the second intermediate in the aqueous cleavage of the Si-Si bond of Si(SiH3)(OH)F-SiH3 (a cluster model of silicon) by F⁻, 3 further explicit waters, etchant at 1 mol/L, associative path; at this point: with the bond broken and a new group on the center by B3LYP-D4/C-PCM → Si–Si_LG distance (LG: leaving group) 4.364 Å